Calculated properties

crystal  symmetry  system  functional  remark  axial ⁹¹Zr hyperfine coupling b (A∥ = a + 2b) [MHz]
monoclinic ZrO2  P21/c  Cl on O's site, charge 0, spin 1/2, on the O site with 3 Zr at a mean 2.09 Å, about C1 symmetry, nucleus: Zr with 7 O at 2.06 to 2.28 Å, 3.12 Å from the atom with the most spin  r2SCAN on HSE06 geometries  hardly checked against measurements for such a metal; the orbital term is left out, and may be large; the isotropic part lacks core polarization; in a test radical the isotropic part was over 25% off the all-electron value  -6.22